Computed values

tetragonal Co3Pd2Si5 [P4/mmm, tetragonal]
functional: PET-OMat-S (machine-learned potential)
lowest optical phonon at the zone centre (negative if imaginary): 34.18 cm⁻¹

tetragonal Nb2Rh2In [I4/mmm, tetragonal]
functional: MACE-MPA-0 (machine-learned potential)
lowest optical phonon at the zone centre (negative if imaginary): 82.66 cm⁻¹

tetragonal YMnNiP2 [I-4m2, tetragonal]
functional: MACE-MPA-0 (machine-learned potential)
lowest optical phonon at the zone centre (negative if imaginary): 125.9 cm⁻¹

L10 CoPt [P4/mmm, tetragonal]
functional: r2SCAN
lowest optical phonon at the zone centre (negative if imaginary): 154.5 cm⁻¹

hexagonal FeCoSi [P63/mmc, hexagonal]
functional: MACE-MPA-0 (machine-learned potential)
lowest optical phonon at the zone centre (negative if imaginary): -136.2 cm⁻¹

Ni3GeS4 [Pmm2]
functional: PBEsol
lowest optical phonon at the zone centre (negative if imaginary): 67.32 cm⁻¹

CaCo2Sn2 [I4/mmm]
functional: PET-OMat-S (machine-learned potential)
lowest optical phonon at the zone centre (negative if imaginary): 71.89 cm⁻¹

Y3GaO [Pm-3m]
functional: r2SCAN
lowest optical phonon at the zone centre (negative if imaginary): 100.1 cm⁻¹

orthorhombic Ir7Pt [Fmm2, orthorhombic]
functional: GFN1-xTB (tight binding)
lowest optical phonon at the zone centre (negative if imaginary): -42.39 cm⁻¹

tetragonal Fe4PtPd2Ni3 [P4mm, tetragonal]
functional: r2SCAN
lowest optical phonon at the zone centre (negative if imaginary): 48.13 cm⁻¹

orthorhombic PdNiCuSb [Pmmm, orthorhombic]
functional: SevenNet-0 (machine-learned potential)
lowest optical phonon at the zone centre (negative if imaginary): 41.72 cm⁻¹

Al3In3P2N3Sb [Pmm2]
functional: PET-OMAD-S (machine-learned potential)
lowest optical phonon at the zone centre (negative if imaginary): 65.24 cm⁻¹

tetragonal Al2PAs [P4/mmm, tetragonal]
functional: PET-MAD-S 1.6 (machine-learned potential)
lowest optical phonon at the zone centre (negative if imaginary): 60.09 cm⁻¹

tetragonal Cd2PbSiP4 [I-42m, tetragonal]
functional: PET-OMat-S (machine-learned potential)
lowest optical phonon at the zone centre (negative if imaginary): 59.25 cm⁻¹

rhombohedral cesium hexachlorotantalate (CsTaCl6) [R-3, rhombohedral]
functional: WC
lowest optical phonon at the zone centre (negative if imaginary): 30.58 cm⁻¹

Cd8Al [I4/mmm]
functional: r2SCAN
lowest optical phonon at the zone centre (negative if imaginary): 45.03 cm⁻¹